| Compound | Symmetry | Case | Method | Remark | Result |
|---|---|---|---|---|---|
| polar orthorhombic (Pca21) Hf0.5Zr0.5O2 with Lu on 12.5% of the cation sites and Ta on 12.5% of the cation sites | - | stress-free, one quasi-random Hf12Zr12Lu4Ta4O64 cell | PBEsol | - | orientationally averaged static dielectric constant, clamped cell 24.8; static dielectric tensor component ε_11 at fixed strain, with 1 along the long axis a 22.0; static dielectric constant along b at fixed strain 27.6; static dielectric constant along the polar c axis at fixed strain 24.8 |
| ZrCl4 adsorbed on bare Pd(111) | - | coverage 0.95 per nm², intact | r2SCAN+rVV10 | - | q_ads (Bader, net) -0.02 e; work function shift upon adsorption 0.57 eV |
| amorphous HfO2 with 6.7 OH/nm² | - | reaction [I]* + Hf(NMe2)4 → NMe2* + [I]Hf(NMe2)3 (Hf(NMe2)4 = tetrakis(dimethylamido)hafnium) at a full inhibitor layer of iodoethane (bound by EtI → C2H5* + I*; 1.7 per nm²), less one molecule per cell,, supercell area of 1.19 nm² | rev-vdW-DF2//r2SCAN+rVV10 | not checked against measurements; from a constrained structure, not a true saddle; one patch of a glass that a learned potential made; the constraint may raise the top | apparent barrier (transition state vs. separated reactants) -0.09 eV; activation barrier relative to the adsorbed state 1.05 eV |
| clean RuAl(110) | - | surface Ru atom (bonded to 6 Al and 4 Ru, and to 2 C of the adsorbate; 0.2 Å above the adsorbate-free surface's top heavy atom) beside intact adsorbed thiophene, surface coverage 1.00 nm⁻² | RPBE ΔSCF on r2SCAN+rVV10 geometries | its lab check passed, but had no case like this; at best metastable, as a reacted form is lower | Ru 3d5/2 core-level shift with respect to the substrate line 0.29 eV |
| Tl | Im-3m, no. 229 | r2SCAN lattice parameters and atomic positions | r2SCAN+SOC + Boltzmann transport with a constant relaxation time | the same calculation in r2SCAN missed its lab check on Hall coefficients for a constant mean free path; the lattice has imaginary phonons at 295 K in one or more functionals | ordinary Hall effect (OHE) coefficient at 295 K (weak field, negative for electrons) 0.151 ×10⁻¹⁰ m³/C |
| amorphous In-Ga-Zn oxide (In:Ga:Zn = 2:2:1) | - | O atom (bonded to 1 In and 2 Ga at 1.86 to 2.16 Å), defect-free, quenched sample 4 | HSE06 on r2SCAN geometries | such values missed their lab check; a learned potential made the glass | C_Q(¹⁷O) 5.08 MHz |
| decomposition of adsorbed SiI2N(C(CH3)(NCH3))(CH3) to adsorbed SiIN(C(CH3)(NCH3))(CH3) and an adsorbed iodine atom on the silicon-terminated (011) surface of IrSi (indexed with b < a < c) | - | - | harmonic transition-state theory on optB88-vdW//rev-vdW-DF2 | the same calculation in rev-vdW-DF2 missed its lab check on barriers; no saddle, as the path falls straight to the products | log10 k_f(200 °C) in s⁻¹ 10.3; log10 k_f(300 °C) in s⁻¹ 10.5; log10 k_f(400 °C) in s⁻¹ 10.8; log10 of the backward rate constant in site⁻¹ s⁻¹ at 300 °C and unit coverages 4.0 |
| amorphous ternary oxide containing gallium and zinc in a mole ratio of 5 to 1 | - | Ga atom (bonded to 4 O; 3.77 Å from the defect) at interstitial H (charge +1; as a hydroxyl; nearest metals Zn at 2.4 Å, Ga at 2.6 Å, Ga at 2.6 Å, Zn at 2.8 Å and Zn at 2.8 Å) | HSE06 on r2SCAN geometries | such values missed their lab check; a learned potential made the glass | C_Q(⁷¹Ga) 26.9 MHz |
| surface reaction Si2H6* + Br* → SiH3SiH2* + HBr* on the Si-terminated TaSi2(10-12) surface | - | - | harmonic transition-state theory on r2SCAN+rVV10//rev-vdW-DF2 | the same calculation in rev-vdW-DF2 missed its lab check on barriers; an adsorbate has partly split | log10 of the forward rate constant in s⁻¹ at 200 °C, per site at unit coverages -3.0; log10 of the forward rate constant in s⁻¹ at 300 °C, per site at unit coverages 0.0; log10 of the forward rate constant in s⁻¹ at 400 °C, per site at unit coverages 2.0 |
| polar orthorhombic (Pca21) HfO2 with Sc on 6.25% of the cation sites and compensating vacancies on 1.56% of the O sites | - | (001) film at +3% biaxial strain, one quasi-random Hf30Sc2O63 cell | r2SCAN+rVV10 | - | effective coordination number (ECN) of Sc 5.8; mean bond length around Sc 2.145 Å; effective coordination number (ECN) of Hf 6.4; mean bond length around Hf 2.141 Å; effective coordination number (ECN) of O 3.3; mean bond length around O 2.142 Å |
| a shorted capacitor of tetragonal (P42/nmc) HfO2 (100) between Si-ended CoSi2(001) electrodes | - | 8 cation planes thick, clamped to the polar phase's lattice, pseudocubic indices, fourfold axis in the plane along the polar phase's long axis, fluorite-type CoSi2 strained to fit the film, abrupt single-domain model | PBEsol on r2SCAN+rVV10 geometries | the same calculation in HSE06 missed its lab check; the electrode is strained by up to 5.6%; the film's middle turned polar | n-type Schottky barrier height Φ_Bn (mean of the two interfaces) 1.68 eV; Φ_Bp (mean of top and bottom interfaces) 2.66 eV |
| beta-Ga2O3 | C2/m, no. 12 | V(Ga) defect, charge 0, spin 1/2, on the Ga site with 4 O at a mean 1.84 Å, about C1 symmetry, nucleus: Ga with 6 O at 1.92 to 2.20 Å, 2.2 Å from the atom with the most spin | DD-PBE0 on HSE06 geometries | this charge is never the stable one; the isotropic part lacks core polarization | isotropic hf interaction constant a of ⁶⁹Ga -17.8 MHz; anisotropic part (A∥ − a_iso)/2 of the ⁶⁹Ga hyperfine interaction 0.65 MHz |
| an isolated pair of neutral Sb and Os atoms | - | lowest electronic state found, head-on collision, by centre-of-mass energy | scalar-relativistic ωB97M-V | not checked against measurements | closest-approach distance at 1000 eV 0.752 Å; closest-approach distance at 3000 eV 0.554 Å |
| an isolated pair of neutral N atoms | - | lowest electronic state found, relative to the separate atoms | scalar-relativistic LDA | not checked against measurements | energy relative to the separated atoms at R = 0.25 Å 756.7 eV; energy relative to the separated atoms at R = 0.3 Å 515.4 eV; energy relative to the separated atoms at R = 0.35 Å 370.5 eV; energy relative to the separated atoms at R = 0.4 Å 270.2 eV; energy relative to the separated atoms at R = 0.45 Å 193.7 eV; energy relative to the separated atoms at R = 0.5 Å 135.5 eV |
| dried a-SiO2 slab with a free OH coverage of 1.4 nm⁻² and strained Si exposed at the surface | - | Co atom (in C7H5CoO2; bonded to 7 C, and to Si of the surface) of reacted CoCp(CO)2 (inserted into a surface Si-O bond), surface coverage 0.69 nm⁻² | PBEsol ΔSCF on r2SCAN+rVV10 geometries | not checked against measurements; one small patch, and a learned potential made the glass; the surface is metastable, as it has a lower form; other products may be lower; less sure for a transition metal in a compound | core-level Co 2p3/2 binding-energy shift (relative to Co bonded to 7 C in gaseous CoCp(CO)2) 0.38 eV |
| adlayer of atomic P on Si-terminated MnP-type RhSi(011) (axes b < a < c) | - | A = 1.58 nm² | rev-vdW-DF2 | not checked against measurements; at best metastable in rev-vdW-DF2 | E_form per adsorbate (mean, 16.4 nm⁻², reference states PH3(g), H2(g)) -0.45 eV |
| aqueous B(OH)2-OB(OH)2 + HF2⁻ reaction (B–O cleavage, B2O3 cluster model) | - | 3 added explicit waters, c(etchant) = 1 mol/L, along the associative path | LC-ωPBE-D3(BJ)/SMD//B3LYP-D4 | this method missed its lab check | Gibbs free energy of activation ΔG‡ at 25 °C for the greatest climb from the reactants or any previously reached minimum 52.4 kJ mol⁻¹; log10 of the reaction rate per bond in 1/s from the Eyring equation at 25 °C with 1 M etchant 3.6 |
| otherwise H-covered Si(110) | - | band of the Si-H stretch of SiH bonded to Ge and two Si (one mode per cell) at the reacting site before the step Cl* + H* → HCl(g) (at two bonded surface atoms (Ge-Cl and Ge-H)), 1.3 nm² cell | PBEsol | - | harmonic normal-mode frequency 2098 cm^-1 |
| amorphous ternary oxide containing indium and gallium in a mole ratio of 1 to 2 | - | O atom (bonded to 2 In and 2 Ga; 3.73 Å from the defect) at an O vacancy (charge 0; the missing O was bonded to 4 In; nearest metals In at 1.9 Å, In at 2.1 Å, In at 2.2 Å, Ga at 3.3 Å and In at 3.6 Å) | HSE06 on r2SCAN geometries | such values missed their lab check; a learned potential made the glass | C_Q(¹⁷O) 3.28 MHz |
| amorphous form of InGaZnO4 | - | Ga atom (neighbours O at 1.82, 1.84 and 1.87 Å; H at 1.59 Å; nearest metal In at 2.87 Å; 1.59 Å from the defect) at an O vacancy holding one H (charge -1; as H on metal; the missing O was bonded to 1 In, 2 Ga and 1 Zn; nearest metals Ga at 1.8 Å, Ga at 2.1 Å, In at 2.3 Å, Zn at 2.4 Å and In at 3.7 Å) | HSE06 ΔSCF on r2SCAN geometries | not checked against measurements; a learned potential made the glass; metals trap two of the electrons, and in HSE06 such forms are almost never as stable as charge +1; without the cell's charged background, about 0.2 eV higher per unit of positive charge | Ga 2p chemical shift in binding energy, referenced to the average of all Ga sites in the defect-free film -0.32 eV |
| reaction Cu(acac)2* → Cu(acac)* + acac* on Al-terminated θ-CuAl2(001) precovered with 5.5 CH3 per nm² | - | 1.83 nm² cell, acac: acetylacetonate | harmonic transition-state theory on rev-vdW-DF2 | this method missed its lab check on clean surfaces' barriers; a bond is so stretched that an adsorbate may be little more than its pieces; the layer rearranges into a higher form than its reference, and a lower one may exist; the saddle has no imaginary mode on a rigid slab; the surface itself rearranges; may be too fast, as any rise to the separated fragments isn't counted | log10 k_f(200 °C) in s⁻¹ 7.3; log10 k_f(300 °C) in s⁻¹ 8.3; log10 k_f(400 °C) in s⁻¹ 9.0 |
| the aqueous cleavage of the Si-O bond of Si(OH)3-OSi(OH)3 (a cluster model of SiO2) by H3PO4 | - | 3 further explicit waters, etchant at 1 mol/L, a second alternative to the lowest path found, associative path | ωB97M-V/SMD//B3LYP-D4 | this method missed its lab check | Gibbs free energy of activation ΔG‡ at 25 °C for the greatest climb from the reactants or any previously reached minimum 77.9 kJ mol⁻¹ |
| aqueous half-reaction [RuF(OH)3(H2O)2] + e⁻ ⇌ [RuF(OH)3(H2O)2]⁻ | - | - | ωB97M-V/SMD//B3LYP-D4 with no outer waters and a literature proton hydration energy | this method missed its lab check; the method's mean absolute error on like measurements is 0.49 V | E° vs SHE 0.17 V |
| the gas-phase reaction GeMe3(NEtMe) → GeHMe3 + MeN=CHMe | - | - | PBE0-D3(BJ) | - | absolute wavenumber of the transition state's imaginary normal mode 668 cm^-1; d(C-H) of the breaking bond in the transition state 2.080 Å; d(Ge-N) of the breaking bond in the transition state 2.011 Å; d(Ge-H) of the forming bond in the transition state 1.977 Å |
| amorphous ternary oxide containing indium and zinc in a mole ratio of 1 to 5 | - | In atom (bonded to 5 O; 2.50 Å from the defect) at interstitial H (charge -1; as a hydroxyl; nearest metals Zn at 2.3 Å, Zn at 2.3 Å, In at 2.5 Å, Zn at 2.6 Å and Zn at 2.6 Å) | r2SCAN | not checked against measurements; a learned potential made the glass; it may ionize in a larger cell; metals trap two of the electrons, and in HSE06 such forms are almost never as stable as charge +1; includes a lasting rearrangement of the glass; without the cell's charged background, about 0.2 eV higher per unit of positive charge; with the core hole its sign may differ | In 1s BE shift (initial state only) vs. mean In BE of the defect-free film 0.14 eV; initial-state In 1s core-level shift (CLS) from the same atom's binding energy in the pristine structure 0.00 eV |
| the reaction CoH(PF3)4(g) + Al(C2H5)3(g) → CoAl(s) + 4 PF3(g) + 3 C2H4(g) + 2 H2(g) | - | - | r2SCAN+rVV10//rev-vdW-DF2 | this method missed its lab check, putting depositions too far uphill | E_elec(products) − E_elec(reactants) 4.74 eV; Gibbs reaction energy at 200 °C, all gases at 1 bar each -0.67 eV; Gibbs reaction energy at 300 °C, all gases at 1 bar each -1.65 eV; Gibbs reaction energy at 400 °C, all gases at 1 bar each -2.61 eV |
| gaseous CH3 | - | name: methyl radical | ωB97X-D3(BJ) | - | C Hirshfeld charge -0.13 e; q_Hirshfeld per H atom 0.04 e; Hirshfeld spin population on the C atom 0.84; spin population (Hirshfeld) of each hydrogen atom 0.05 |
| bare β-Si3N4(0001) | - | P atom (bonded to 3 H, and to Si of the surface) of intact adsorbed PH3, coverage 0.67 per nm² | PBEsol ΔSCF on r2SCAN+rVV10 geometries | its lab check passed, but had no case like this; the surface is metastable, as it has a lower form; at best metastable, as a reacted form is lower | P 2p3/2 XPS binding energy referred to the vacuum level of the surface before adsorption and calibrated to a single measured peak 137.44 eV |
| isolated neutral Mg–Hg diatomic system | - | pair potential normalized to the Coulomb repulsion of the bare nuclei, lowest electronic state obtained | scalar-relativistic r2SCAN | not checked against measurements | screening function Φ(R = 0.6 Å) 0.0347; screening function Φ(R = 0.7 Å) 0.0241; screening function Φ(R = 0.8 Å) 0.0173; screening function Φ(R = 0.9 Å) 0.0125; screening function Φ(R = 1 Å) 0.00902; screening function Φ(R = 1.1 Å) 0.00650 |
| a single Al adatom on bare TiN(111), ending in Ti | - | - | rev-vdW-DF2 | the same calculation in r2SCAN+rVV10 missed its lab check on metal adatoms | E_ad, free-atom reference (negative for exothermic adsorption) -3.577 eV |
| amorphous In-Ga-Zn-O (In:Ga:Zn = 1:2:1) | - | Ga atom (bonded to 4 O; 3.60 Å from the defect) at interstitial H (charge -1; as H on metal; nearest metals Zn at 1.6 Å, In at 2.2 Å, Ga at 2.2 Å, Ga at 3.3 Å and Zn at 3.6 Å) | r2SCAN | such values missed their lab check; a learned potential made the glass; usually not the lowest form at this charge; includes a lasting rearrangement of the glass | C_Q(⁷¹Ga) -18.0 MHz; EFG asymmetry parameter η 0.66 |
| (0001)-oriented wurtzite Al0.67Sc0.33N between shorted (111)-oriented platinum electrodes | - | 8 cation planes thick, ordered alloy with zigzag chains of the rarer cation, fcc Pt strained to fit the film, abrupt single-domain model, with 2/3 N added for each outermost cation at its top interface, polarized toward the top interface, at the interface that the polarization points away from | r2SCAN+rVV10 | not checked against measurements | areal density of contacts between aluminum in the film and platinum in the electrode 21.7 per nm²; shortest contact distance between film Al and electrode Pt atoms 3.03 Å; average Al(film)–Pt(electrode) contact distance 3.05 Å |